First-principles data

According to PBEsol on HSE06 geometries, a Si dangling bond (backed by two N and one O) (charge 0; spin moment 1 μB; 0.7 Å into the amorphous Si3N4 from the interface; nearest its centre are Si at 0.0 Å, O at 1.6 Å and N at 1.7 Å) in a stack of SiO2 on the Si3N4 substrate (remark: atoms' shifts narrowly missed their lab check; one small model of the interface) has an initial-state N 1s binding energy shift due to the defect, for a single atom 3.5 Å from the defect centre of 0.01 eV, an initial-state O 1s binding energy shift due to the defect, for a single atom 3.7 Å from the defect centre of 0.01 eV and an initial-state Si 2p binding energy shift due to the defect, for a single atom 3.7 Å from the defect centre of 0.00 eV.
According to PBEsol on HSE06 geometries, an N vacancy (charge -1; 2.3 Å into the amorphous Si3N4 from the interface at the N face (000-1) of Al0.25Ga0.75N; nearest its centre are H at 1.2 Å, N at 1.8 Å and Si at 2.0 Å) in a stack of Si3N4 on polar Al0.25Ga0.75N surfaces (remark: atoms' shifts narrowly missed their lab check; one small model of the interface; includes a wider rearrangement of the stack; a bond of the stack has broken) has a defect-induced chemical shift of the nitrogen 1s binding energy (initial state, one atom, higher-valued of 2 environments at 2.6 Å from the defect centre) of 0.01 eV, an initial-state ΔBE(N 1s) due to the defect (single atom, lower ΔBE of 2 site types 2.7 Å from defect center) of -1.00 eV, a defect-induced chemical shift of the nitrogen 1s binding energy (initial state, one atom, higher-valued of 2 environments at 2.7 Å from the defect centre) of 0.24 eV, an initial-state N 1s binding energy shift due to the defect, for a single atom 2.9 Å from the defect centre of -1.73 eV, an initial-state Si 2p binding energy shift due to the defect, for a single atom 3.6 Å from the defect centre of -0.70 eV and an initial-state ΔBE(N 1s) due to the defect (single atom, lower ΔBE of 2 site types 3.6 Å from defect center) of -0.59 eV.